Calculated properties

We ran LDA on BaNa2Y (space group P4/mmm) (remark: doubtful) and found that its mean Fermi velocity is 2.202 10⁵ m/s.